Relaxed structures from a DFT study of N on O's site near the interface of SiO2 on the polar faces of 4H-SiC

They can include metastable forms and reference structures, such as a clean host or a free molecule. Learned potentials proposed many of the starting structures, and made any amorphous part.

A periodic cell (C91H8NO62Si120, charge +3), relaxed in r2SCAN:
282
Lattice="11.0972 0 0 -0.4268 11.089 0 -0.8096 0.6209 25.9901" pbc="T T T"
C 4.05 4.628 0.494
C 4.926 1.629 0.64
C 3.167 7.624 0.613
C 10.847 0.11 0.746
C 7.958 1.037 0.718
C 0.957 5.288 0.702
C 6.157 6.856 0.689
C 8.273 9.026 0.685
C 2.313 10.559 0.746
C 1.88 2.381 0.752
C 10.006 3.042 0.768
C 7.024 3.882 0.766
C 9.188 6.053 0.788
C 0.184 8.287 0.791
C 5.3 9.813 0.771
Si 3.619 2.897 1.226
Si 2.752 5.86 1.161
Si 6.582 2.171 1.34
Si 5.727 5.128 1.283
Si 7.843 7.332 1.343
Si 4.872 8.085 1.322
Si 1.896 8.823 1.333
Si 7.024 10.321 1.258
Si 1.452 0.66 1.368
Si 0.591 3.569 1.379
Si 8.728 4.306 1.38
Si -0.228 6.6 1.436
Si 9.976 9.504 1.364
Si 4.026 11.042 1.352
Si 9.628 1.361 1.486
C 2.747 5.84 3.12
C 6.595 2.145 3.23
C 3.619 2.894 3.16
C 5.726 5.105 3.189
C 7.879 7.313 3.226
C 4.878 8.068 3.211
C 1.906 8.803 3.226
C 7.035 10.307 3.185
C 4.035 11.032 3.237
C 1.468 0.666 3.254
C 9.602 1.385 3.325
C 0.617 3.606 3.258
C 8.735 4.351 3.255
C -0.22 6.567 3.282
C 10.002 9.519 3.251
Si 5.307 3.383 3.838
Si 2.34 4.122 3.817
Si 7.435 5.588 3.847
Si 4.448 6.338 3.818
Si 1.501 7.075 3.849
Si 6.589 8.57 3.828
Si 6.168 0.426 3.856
Si 3.183 1.177 3.851
Si 0.21 1.892 3.917
Si 8.297 2.628 3.885
Si 10.443 4.84 3.888
Si 9.581 7.807 3.882
Si 3.606 9.306 3.861
Si 0.621 10.027 3.873
Si 8.726 10.75 3.89
C 5.317 3.376 5.747
C 2.346 4.123 5.736
C 7.444 5.589 5.743
C 4.457 6.339 5.728
C 1.497 7.074 5.75
C 6.594 8.562 5.734
C 6.173 0.415 5.758
C 3.187 1.172 5.762
C 0.204 1.894 5.799
C 8.3 2.628 5.773
C 10.445 4.848 5.772
C 9.589 7.806 5.767
C 3.611 9.303 5.762
C 0.629 10.03 5.773
C 8.728 10.753 5.779
Si 7.869 7.319 6.349
Si 1.488 0.667 6.406
Si 9.583 1.394 6.385
Si 6.59 2.136 6.38
Si 3.617 2.89 6.388
Si 0.643 3.627 6.381
Si 8.731 4.356 6.373
Si 5.734 5.105 6.361
Si 2.766 5.841 6.38
Si -0.211 6.578 6.37
Si 4.887 8.063 6.362
Si 1.912 8.8 6.391
Si 10.021 9.532 6.387
Si 7.02 10.276 6.386
Si 4.039 11.027 6.386
C 7.869 7.321 8.231
C 1.49 0.672 8.309
C 9.584 1.392 8.271
C 6.588 2.127 8.279
C 3.623 2.886 8.3
C 0.65 3.63 8.267
C 8.734 4.353 8.26
C 5.734 5.108 8.255
C 2.765 5.843 8.285
C -0.206 6.587 8.254
C 4.89 8.061 8.27
C 1.915 8.806 8.295
C 10.027 9.54 8.279
C 7.023 10.278 8.302
C 4.041 11.029 8.299
Si 9.173 6.106 8.825
Si 7.884 0.929 8.914
Si 1.918 2.407 8.932
Si 10.047 3.109 8.858
Si 6.999 3.856 8.858
Si 4.038 4.611 8.924
Si 1.059 5.35 8.91
Si 6.169 6.828 8.882
Si 3.188 7.566 8.917
Si 0.208 8.307 8.907
Si 8.323 9.026 8.856
Si 5.3 9.783 8.895
Si 2.346 10.531 8.938
Si -0.652 11.271 8.912
Si 4.891 1.657 8.959
C 10.057 3.094 10.73
C 6.99 3.839 10.726
C 9.174 6.106 10.681
C 1.917 2.423 10.847
C 4.041 4.618 10.841
C 1.054 5.354 10.823
C 6.171 6.831 10.792
C 3.19 7.574 10.833
C 0.201 8.314 10.813
C 8.34 9.003 10.759
C 5.295 9.777 10.836
C 2.361 10.543 10.85
C -0.653 11.283 10.819
C 7.888 0.914 10.878
C 4.893 1.661 10.917
Si 8.739 4.348 11.124
Si 7.049 10.224 11.22
Si 1.492 0.694 11.427
Si 5.771 5.095 11.403
Si -0.249 6.573 11.4
Si 7.893 7.268 11.371
Si 1.907 8.817 11.438
Si 10.024 9.562 11.404
Si 9.611 1.432 11.474
Si 6.604 2.163 11.523
Si 3.603 2.918 11.525
Si 0.612 3.638 11.461
Si 2.76 5.85 11.459
Si 4.891 8.044 11.46
Si 4.057 11.027 11.552
C 8.754 4.339 12.853
C 6.935 9.901 13.101
C 1.488 0.708 13.289
C 5.81 5.126 13.291
C -0.28 6.566 13.3
C 7.932 7.215 13.281
C 1.877 8.83 13.317
C 9.964 9.604 13.299
C 0.574 3.673 13.415
C 2.765 5.881 13.369
C 4.876 8.052 13.421
C 9.629 1.532 13.484
C 6.616 2.267 13.503
C 3.579 2.953 13.499
C 4.079 11.023 13.545
Si 7.646 5.412 13.828
Si 10.208 4.831 13.874
Si 4.507 6.295 13.948
Si 1.415 7.101 13.918
Si 9.602 7.824 13.871
Si 0.63 10.082 13.918
N 7.062 10.875 13.912
Si 3.152 1.184 14.017
Si 0.282 1.945 14.028
Si 8.376 2.934 13.97
Si 5.317 3.502 14.02
Si 6.623 8.253 14.02
Si 2.24 4.227 14.074
Si 3.544 9.245 14.105
Si 8.934 10.938 14.134
Si 6.02 0.725 14.443
C 8.747 4.458 15.191
H 1.241 7.171 15.36
O 9.558 7.935 15.498
O 2.951 1.053 15.644
O 5.477 3.707 15.646
O 4.766 6.226 15.569
O 7.036 8.588 15.57
O 0.653 10.257 15.556
O 0.451 1.715 15.678
O 1.958 4.503 15.675
O 3.305 8.959 15.698
O 8.84 10.532 15.695
Si 8.536 8.993 16.184
Si 1.519 0.581 16.28
H 8.725 4.517 16.276
Si 5.14 4.997 16.583
Si 6.134 0.792 16.951
Si 2.328 5.156 17.13
O 2.344 6.77 17.097
O 7.435 1.732 17.176
H 10.433 1.93 17.184
Si 3.013 8.245 17.157
O 3.825 4.639 17.436
O 5.942 10.358 17.501
O 4.858 1.474 17.687
O 6.226 5.395 17.692
O 8.792 8.953 17.736
O 4.474 8.128 17.814
O 1.613 0.442 17.868
O 9.964 1.556 17.939
O 2.031 9.13 18.073
Si 8.525 2.14 18.337
O 1.421 4.585 18.33
O 8.595 3.764 18.472
Si 5.544 9.112 18.508
O 8.885 6.468 18.669
Si 8.361 7.976 18.956
O 6.753 8.143 18.956
Si 1.43 10.336 18.976
Si 4.526 2.251 19.093
O 2.964 2.634 19.195
O 5.483 3.507 19.322
Si 5.849 5.077 19.289
Si 8.652 5.06 19.459
Si 1.842 3.695 19.643
O 8.067 1.407 19.707
O 0.012 10.016 19.655
H 4.788 5.936 19.803
O 4.902 9.734 19.826
O 0.51 2.952 20.185
O 7.201 5.244 20.16
O 2.479 10.666 20.179
O 4.901 1.238 20.278
O 9.012 8.548 20.301
O 9.793 4.84 20.567
Si 4.041 10.821 20.629
Si 10.041 9.682 20.825
O 2.398 4.636 20.866
Si 8.602 1.156 21.22
Si -0.551 3.578 21.256
O 9.181 10.973 21.275
O 9.456 2.468 21.659
O 1.037 6.698 21.747
O -0.26 9.037 22.08
O 7.303 0.94 22.176
Si 1.612 5.234 22.161
O 4.51 10.655 22.168
O 0.355 4.214 22.467
Si 0.185 7.646 22.744
Si 5.596 11.503 23.038
O 9.954 6.798 23.19
O 2.493 5.474 23.505
O 5.191 1.528 23.832
O 1.136 7.923 24.037
O 8.812 4.461 24.094
O 4.132 3.696 24.223
O 9.746 2.026 24.292
O 5.061 5.988 24.299
O 3.938 8.193 24.259
O 6.69 8.22 24.281
O 2.392 10.127 24.327
O 8.704 10.367 24.322
O 6.147 10.624 24.268
O -0.008 11.232 24.321
O 2.595 1.603 24.369
Si 9.577 5.873 24.442
Si 3.664 5.166 24.582
Si 4.063 2.198 24.736
Si 2.439 8.568 24.742
Si 5.315 7.508 24.801
Si 7.31 9.662 24.81
Si 1.491 11.324 24.886
Si 9.624 11.621 24.861
Si 8.785 3.114 25.025
O 7.431 2.13 25.321
O -0.112 5.693 25.286
O 8.56 6.767 25.359
H 0.988 3.016 25.646
H 6.244 4.488 25.661
H -0.644 8.857 25.685
H 4.46 10.446 25.668

A periodic cell (C91H8NO62Si120, charge +1), relaxed in r2SCAN:
282
Lattice="11.0972 0 0 -0.4268 11.089 0 -0.8096 0.6209 25.9901" pbc="T T T"
C 4.06 4.621 0.499
C 4.927 1.621 0.638
C 3.171 7.61 0.621
C 7.96 1.025 0.724
C 0.972 5.287 0.721
C 6.157 6.847 0.694
C 8.272 9.012 0.687
C 2.316 10.542 0.75
C 10.85 0.094 0.752
C 1.884 2.366 0.751
C 10.013 3.034 0.775
C 7.032 3.873 0.77
C 9.182 6.05 0.81
C 0.181 8.271 0.796
C 5.304 9.8 0.773
Si 3.623 2.884 1.222
Si 2.754 5.838 1.16
Si 6.593 2.158 1.332
Si 5.737 5.113 1.283
Si 7.852 7.305 1.339
Si 4.877 8.069 1.321
Si 1.894 8.8 1.332
Si 7.033 10.304 1.256
Si 4.032 11.026 1.347
Si 1.457 0.643 1.365
Si 0.604 3.563 1.371
Si 8.737 4.299 1.379
Si -0.227 6.568 1.427
Si 9.98 9.482 1.361
Si 9.633 1.347 1.48
C 2.749 5.824 3.121
C 6.592 2.13 3.227
C 3.617 2.879 3.157
C 5.727 5.091 3.189
C 7.874 7.299 3.228
C 4.877 8.052 3.211
C 1.903 8.784 3.225
C 9.998 9.5 3.25
C 7.033 10.291 3.184
C 4.033 11.016 3.232
C 1.466 0.648 3.251
C 9.6 1.368 3.321
C 0.617 3.59 3.255
C 8.734 4.335 3.257
C -0.223 6.551 3.285
Si 6.169 0.407 3.845
Si 3.182 1.158 3.842
Si 5.307 3.366 3.829
Si 2.338 4.106 3.81
Si 7.437 5.573 3.843
Si 4.447 6.32 3.812
Si 1.495 7.051 3.842
Si 6.591 8.549 3.824
Si 0.209 1.875 3.907
Si 8.297 2.611 3.876
Si 10.443 4.823 3.882
Si 9.58 7.783 3.878
Si 3.605 9.285 3.851
Si 0.617 10.006 3.867
Si 8.725 10.73 3.884
C 6.168 0.393 5.747
C 5.31 3.357 5.74
C 2.339 4.103 5.731
C 7.44 5.571 5.743
C 4.452 6.318 5.725
C 1.49 7.048 5.745
C 6.589 8.539 5.732
C 3.181 1.15 5.753
C 0.199 1.875 5.788
C 8.295 2.608 5.766
C 10.44 4.825 5.768
C 9.582 7.784 5.768
C 3.606 9.278 5.753
C 0.62 10.007 5.768
C 8.723 10.733 5.771
Si 1.478 0.646 6.393
Si 9.58 1.373 6.372
Si 6.583 2.114 6.358
Si 3.607 2.871 6.372
Si 0.636 3.605 6.376
Si 8.726 4.337 6.363
Si 5.727 5.088 6.351
Si 2.76 5.82 6.376
Si -0.22 6.554 6.367
Si 7.864 7.301 6.357
Si 4.883 8.04 6.361
Si 1.904 8.773 6.378
Si 10.01 9.509 6.388
Si 7.015 10.251 6.377
Si 4.032 11 6.37
C 5.723 5.087 8.248
C 7.86 7.3 8.242
C 1.475 0.649 8.291
C 9.58 1.371 8.256
C 6.579 2.103 8.266
C 3.606 2.866 8.284
C 0.64 3.604 8.264
C 8.729 4.331 8.252
C 2.759 5.815 8.283
C -0.219 6.554 8.251
C 4.885 8.035 8.264
C 1.903 8.77 8.273
C 10.01 9.513 8.278
C 7.014 10.248 8.279
C 4.028 10.991 8.278
Si 6.996 3.849 8.817
Si 9.159 6.082 8.838
Si 7.888 0.879 8.873
Si 4.858 1.622 8.894
Si 1.905 2.378 8.93
Si 10.038 3.086 8.858
Si 4.031 4.586 8.926
Si 1.051 5.323 8.912
Si 6.162 6.804 8.895
Si 3.184 7.541 8.914
Si 0.194 8.275 8.894
Si 8.301 9.011 8.894
Si 5.305 9.753 8.905
Si 2.319 10.494 8.904
Si -0.665 11.242 8.909
C 10.049 3.075 10.729
C 6.979 3.828 10.704
C 9.152 6.071 10.698
C 7.889 0.878 10.825
C 1.912 2.389 10.846
C 4.038 4.584 10.846
C 1.052 5.321 10.825
C 6.162 6.79 10.803
C 3.188 7.544 10.824
C 0.184 8.269 10.784
C 8.299 9.006 10.789
C 5.306 9.753 10.811
C 2.313 10.497 10.793
C -0.676 11.256 10.807
C 4.852 1.615 10.871
Si 6.585 2.104 11.133
Si 8.735 4.313 11.16
Si 1.469 0.653 11.42
Si 5.754 5.065 11.444
Si -0.261 6.537 11.399
Si 7.879 7.262 11.403
Si 1.883 8.771 11.416
Si 10.013 9.518 11.398
Si 7.02 10.218 11.417
Si 9.597 1.417 11.482
Si 3.594 2.893 11.542
Si 0.611 3.607 11.474
Si 2.759 5.824 11.469
Si 4.896 8.03 11.465
Si 4.002 10.944 11.458
C 8.691 4.265 12.892
C 1.484 0.659 13.276
C 5.813 5.047 13.338
C -0.294 6.512 13.291
C 7.903 7.236 13.3
C 1.858 8.775 13.288
C 10.013 9.539 13.264
C 7.041 10.223 13.295
C 0.569 3.617 13.429
C 2.78 5.845 13.376
C 4.917 8.044 13.402
C 3.992 10.936 13.37
C 9.588 1.441 13.452
C 3.59 2.901 13.514
Si 10.2 4.784 13.87
Si 7.643 5.416 13.859
Si 1.405 7.053 13.898
Si 9.597 7.797 13.856
Si 0.609 10.031 13.903
Si 8.739 10.767 13.926
Si 5.718 11.369 13.863
Si 3.165 1.124 13.99
Si 0.237 1.861 14.004
Si 4.541 6.306 13.954
Si 6.671 8.483 13.978
Si 3.529 9.185 14.019
C 6.629 2.14 14.148
Si 8.403 2.863 14.078
Si 2.244 4.193 14.089
Si 5.3 3.445 14.161
C 8.814 4.456 15.22
N 6.261 1.124 15.291
H 1.225 7.141 15.337
O 9.551 7.944 15.483
O 0.641 10.216 15.548
O 8.741 10.535 15.547
O 2.969 0.972 15.615
O 4.761 6.316 15.587
O 7.016 8.569 15.602
O 3.286 9.011 15.633
O 0.449 1.679 15.658
O 2.017 4.519 15.702
O 5.343 3.803 15.762
Si 8.522 9.03 16.134
Si 1.518 0.546 16.243
H 8.842 4.552 16.303
Si 5.115 5.131 16.647
Si 6.249 1.076 17.006
Si 2.323 5.257 17.135
O 2.345 6.872 17.075
Si 3.026 8.345 17.112
H 10.445 1.934 17.158
O 7.49 2.027 17.376
O 5.98 10.584 17.441
O 3.818 4.829 17.554
O 6.239 5.496 17.737
O 8.863 9.061 17.684
O 1.612 0.481 17.843
O 4.925 1.671 17.754
O 4.501 8.316 17.756
O 10.045 1.691 18.002
O 2.047 9.198 18.069
O 1.39 4.706 18.331
Si 5.58 9.32 18.414
Si 8.644 2.318 18.46
O 8.75 3.934 18.624
O 8.924 6.642 18.771
Si 8.381 8.163 18.936
O 6.775 8.33 18.873
Si 1.46 10.408 18.972
Si 4.521 2.414 19.147
O 2.935 2.743 19.195
Si 5.859 5.242 19.342
O 5.422 3.696 19.461
Si 1.823 3.817 19.64
Si 8.696 5.245 19.575
O 0.061 10.1 19.704
O 8.184 1.54 19.805
H 4.843 6.166 19.834
O 4.964 9.936 19.752
O 0.475 3.117 20.207
O 7.215 5.396 20.214
O 2.52 10.754 20.162
O 4.868 1.403 20.349
O 8.957 8.789 20.294
Si 4.078 10.95 20.612
O 9.799 5.037 20.731
O 2.416 4.743 20.861
Si 10.073 9.807 20.866
Si 8.681 1.28 21.319
Si -0.536 3.732 21.331
O 9.307 11.135 21.385
O 9.483 2.623 21.758
O 1.053 6.778 21.761
O -0.281 9.072 22.102
O 4.572 10.718 22.138
O 7.362 1.016 22.237
Si 1.66 5.329 22.178
O 0.425 4.301 22.526
Si 0.169 7.685 22.77
Si 5.636 11.549 23.054
O 9.956 6.818 23.211
O 2.557 5.577 23.502
O 5.208 1.558 23.845
O 8.843 4.454 24.096
O 1.115 7.951 24.065
O 4.066 3.693 24.204
O 9.773 2.017 24.307
O 5.099 5.967 24.317
O 3.935 8.156 24.264
O 6.678 8.23 24.273
O 2.417 10.115 24.334
O 8.708 10.36 24.324
O 6.16 10.635 24.268
O 0.001 11.206 24.328
O 2.603 1.577 24.364
Si 9.595 5.876 24.466
Si 3.681 5.178 24.599
Si 4.056 2.2 24.742
Si 5.325 7.496 24.814
Si 2.444 8.555 24.761
Si 7.311 9.659 24.818
Si 1.501 11.302 24.895
Si 9.635 11.608 24.874
Si 8.804 3.11 25.032
O 7.452 2.124 25.316
O -0.089 5.658 25.281
O 8.548 6.752 25.354
H 0.994 2.998 25.646
H 6.255 4.483 25.665
H -0.646 8.841 25.691
H 4.464 10.432 25.669

A periodic cell (C91H8NO62Si120, charge +1), relaxed in HSE06:
282
Lattice="11.0972 0 0 -0.4268 11.089 0 -0.8096 0.6209 25.9901" pbc="T T T"
C 4.057 4.601 0.516
C 3.166 7.59 0.641
C 7.962 1.012 0.742
C 4.929 1.601 0.659
C 0.968 5.266 0.737
C 6.152 6.828 0.717
C 8.267 8.998 0.709
C 10.849 0.077 0.78
C 1.884 2.345 0.776
C 10.012 3.015 0.805
C 7.03 3.854 0.793
C 9.181 6.032 0.821
C 0.179 8.253 0.821
C 5.304 9.782 0.792
C 2.315 10.524 0.775
Si 3.624 2.864 1.242
Si 2.75 5.817 1.18
Si 5.733 5.093 1.302
Si 4.873 8.05 1.34
Si 7.032 10.291 1.28
Si 1.456 0.625 1.391
Si 6.593 2.139 1.358
Si 0.605 3.543 1.396
Si 8.735 4.282 1.401
Si -0.229 6.548 1.449
Si 7.85 7.287 1.355
Si 1.892 8.782 1.354
Si 9.976 9.463 1.383
Si 4.032 11.008 1.368
Si 9.632 1.328 1.508
C 2.748 5.803 3.136
C 6.591 2.111 3.247
C 3.617 2.859 3.173
C 5.724 5.071 3.206
C 7.873 7.279 3.242
C 4.875 8.033 3.227
C 1.902 8.764 3.244
C 7.031 10.273 3.202
C 1.465 0.628 3.272
C 9.599 1.348 3.344
C 0.617 3.57 3.276
C 8.732 4.316 3.276
C -0.225 6.531 3.304
C 9.996 9.481 3.269
C 4.032 10.996 3.251
Si 5.306 3.347 3.845
Si 2.338 4.086 3.825
Si 4.445 6.3 3.826
Si 6.589 8.53 3.837
Si 6.168 0.388 3.862
Si 3.181 1.139 3.858
Si 0.208 1.856 3.924
Si 8.295 2.592 3.892
Si 10.442 4.803 3.897
Si 7.434 5.554 3.856
Si 1.494 7.03 3.856
Si 9.578 7.763 3.892
Si 3.604 9.266 3.866
Si 0.615 9.985 3.883
Si 8.723 10.71 3.901
C 2.339 4.083 5.741
C 4.45 6.298 5.734
C 6.588 8.519 5.741
C 6.167 0.372 5.76
C 3.18 1.13 5.765
C 0.199 1.855 5.801
C 8.293 2.587 5.779
C 5.309 3.337 5.752
C 10.439 4.804 5.78
C 7.438 5.551 5.753
C 1.49 7.027 5.755
C 9.581 7.763 5.778
C 3.605 9.258 5.764
C 0.619 9.986 5.78
C 8.722 10.711 5.784
Si 1.478 0.625 6.402
Si 9.579 1.352 6.38
Si 6.582 2.093 6.368
Si 3.606 2.851 6.381
Si 0.637 3.584 6.384
Si 8.725 4.317 6.37
Si 5.725 5.068 6.358
Si 2.76 5.799 6.384
Si -0.22 6.533 6.373
Si 7.862 7.28 6.364
Si 4.882 8.02 6.368
Si 1.904 8.752 6.386
Si 10.009 9.488 6.396
Si 7.014 10.23 6.386
Si 4.031 10.98 6.38
C 7.859 7.279 8.245
C 1.475 0.628 8.297
C 9.58 1.349 8.26
C 6.577 2.08 8.274
C 3.605 2.845 8.289
C 0.641 3.583 8.268
C 8.729 4.309 8.257
C 5.721 5.066 8.251
C 2.759 5.794 8.287
C -0.218 6.533 8.254
C 4.884 8.014 8.268
C 1.903 8.748 8.278
C 10.01 9.492 8.283
C 7.013 10.227 8.284
C 4.027 10.97 8.283
Si 6.994 3.829 8.815
Si 9.159 6.062 8.835
Si 7.889 0.856 8.876
Si 4.855 1.6 8.899
Si 1.904 2.357 8.933
Si 10.039 3.063 8.857
Si 4.03 4.564 8.928
Si 1.051 5.301 8.914
Si 6.161 6.783 8.896
Si 3.184 7.519 8.915
Si 0.194 8.253 8.895
Si 8.3 8.99 8.895
Si 5.304 9.731 8.908
Si 2.319 10.472 8.907
Si -0.665 11.22 8.911
C 10.051 3.05 10.725
C 6.977 3.807 10.698
C 9.153 6.05 10.691
C 7.889 0.856 10.824
C 1.913 2.367 10.844
C 4.038 4.561 10.843
C 1.052 5.298 10.822
C 6.162 6.769 10.8
C 3.188 7.521 10.822
C 0.185 8.246 10.781
C 8.298 8.983 10.786
C 5.305 9.731 10.81
C 2.313 10.475 10.792
C -0.677 11.235 10.805
C 4.851 1.593 10.872
Si 6.585 2.082 11.113
Si 8.736 4.29 11.142
Si 1.469 0.631 11.413
Si 5.754 5.044 11.437
Si -0.261 6.514 11.391
Si 7.88 7.239 11.395
Si 1.883 8.748 11.41
Si 10.013 9.495 11.39
Si 7.02 10.196 11.411
Si 9.597 1.395 11.48
Si 3.593 2.872 11.54
Si 0.61 3.583 11.47
Si 2.76 5.801 11.463
Si 4.895 8.008 11.461
Si 4.001 10.922 11.457
C 8.69 4.238 12.872
C 1.482 0.636 13.266
C 5.816 5.024 13.327
C -0.294 6.485 13.279
C 7.903 7.209 13.287
C 1.858 8.75 13.279
C 10.013 9.514 13.252
C 7.041 10.199 13.286
C 9.586 1.417 13.443
C 0.567 3.593 13.421
C 2.782 5.821 13.365
C 4.918 8.021 13.394
C 3.991 10.913 13.367
C 3.588 2.88 13.506
Si 7.646 5.389 13.84
Si 9.597 7.771 13.839
Si 10.196 4.758 13.85
Si 4.543 6.281 13.942
Si 1.405 7.028 13.884
Si 0.609 10.008 13.889
Si 8.739 10.74 13.914
Si 5.719 11.35 13.854
Si 3.162 1.102 13.98
Si 0.235 1.836 13.995
Si 6.674 8.458 13.963
Si 3.528 9.16 14.012
C 6.628 2.113 14.146
Si 8.399 2.84 14.058
Si 5.302 3.422 14.148
Si 2.242 4.171 14.079
C 8.809 4.432 15.191
N 6.274 1.112 15.277
H 1.225 7.112 15.324
O 9.554 7.913 15.463
O 0.641 10.193 15.53
O 8.744 10.5 15.532
O 2.961 0.95 15.602
O 0.444 1.649 15.646
O 4.766 6.29 15.572
O 7.023 8.541 15.583
O 3.283 8.983 15.624
O 5.344 3.785 15.744
O 2.012 4.502 15.689
Si 8.526 8.996 16.113
Si 1.514 0.519 16.228
H 8.839 4.528 16.272
Si 5.113 5.106 16.631
Si 6.246 1.059 16.995
H 10.432 1.91 17.14
Si 2.323 5.238 17.119
O 2.347 6.851 17.054
Si 3.021 8.324 17.102
O 7.494 1.989 17.383
O 5.961 10.568 17.43
O 3.816 4.807 17.533
O 4.926 1.664 17.738
O 6.229 5.467 17.728
O 8.865 9.015 17.661
O 1.609 0.44 17.827
O 4.487 8.313 17.759
O 10.048 1.686 17.993
O 2.029 9.16 18.058
O 1.398 4.697 18.323
Si 5.576 9.307 18.41
Si 8.646 2.298 18.459
O 8.738 3.915 18.613
O 8.914 6.614 18.779
Si 8.377 8.137 18.923
O 6.775 8.319 18.855
Si 1.458 10.375 18.961
Si 4.512 2.396 19.132
O 2.929 2.73 19.183
Si 5.846 5.217 19.33
O 5.406 3.676 19.457
Si 1.824 3.808 19.631
Si 8.681 5.216 19.575
O 0.07 10.078 19.714
O 8.204 1.53 19.812
H 4.833 6.147 19.819
O 4.984 9.919 19.758
O 2.531 10.715 20.14
O 0.477 3.112 20.194
O 7.199 5.367 20.204
O 4.854 1.381 20.328
O 8.959 8.769 20.273
Si 4.081 10.929 20.603
O 9.774 4.993 20.735
O 2.417 4.727 20.855
Si 10.072 9.774 20.863
Si 8.69 1.252 21.323
Si -0.533 3.704 21.327
O 9.298 11.094 21.384
O 9.513 2.578 21.769
O 1.058 6.749 21.777
O -0.294 9.027 22.098
O 4.573 10.717 22.131
O 7.364 1.001 22.233
Si 1.667 5.3 22.18
O 0.431 4.274 22.515
Si 0.171 7.654 22.782
Si 5.639 11.536 23.052
O 9.967 6.784 23.238
O 2.561 5.532 23.507
O 5.212 1.535 23.858
O 8.842 4.433 24.134
O 1.12 7.933 24.071
O 4.083 3.671 24.233
O 9.762 1.996 24.339
O 5.091 5.953 24.34
O 3.929 8.14 24.29
O 6.673 8.214 24.308
O 6.166 10.616 24.26
O 2.611 1.556 24.391
O 2.407 10.096 24.361
O 8.709 10.343 24.361
O 0 11.201 24.359
Si 9.596 5.852 24.496
Si 3.681 5.154 24.615
Si 4.065 2.177 24.762
Si 5.317 7.48 24.839
Si 2.439 8.538 24.781
Si 7.306 9.647 24.838
Si 1.5 11.288 24.922
Si 9.633 11.592 24.905
Si 8.802 3.088 25.067
O -0.094 5.64 25.316
O 7.451 2.108 25.358
O 8.553 6.728 25.382
H 0.993 2.974 25.672
H 6.252 4.464 25.689
H -0.648 8.825 25.717
H 4.467 10.415 25.689
